Simulation summary

Ti₃Mo₂Ge₃C₈ (space group P3m1), in the unit cell of Ti₃Mo₂Si₃C₈; HSE; calculated electronic band gap 0.0 eV
Sc₂SbBi (space group P6₃/mmc), under 4 GPa pressure; optB86b-vdW; calculated electronic band gap 0.0 eV
ordered Cs₂AuSb₀.₅As₀.₅ (space group Amm2); r2SCAN+rVV10+SOC; calculated electronic band gap 1.1 eV
Sr₃GeO₅ (space group P4̄3m), under 20 GPa pressure; TPSSh; calculated electronic band gap 3.8 eV